Simulation summary

When MoSi2C3 in Imm2 (-2.25% uniaxial strain along [100], other dimensions held) is calculated with DFT-PBE, the average nearest-neighbour interatomic distance is 1.900 Å, the shortest Si–neighbor distance in the first coordination shell is 1.868 Å and the maximum distance from Si to its first-shell neighbors is 1.892 Å.
When Ta2O5 (ditantalum pentoxide) in Pmm2 (-3.6% uniaxial strain along [010], other dimensions held) is calculated with DFT-PBEsol (remark: doubtful), the energy relative to the unstrained structure is 17.76 meV atom⁻¹.